GaRh2Mn (Fm-3m), Co atom occupying a Mn lattice site, on 1 of 8 sublattice sites / MACE-MPA-0 (machine-learned potential) / substitution energy 1.07 eV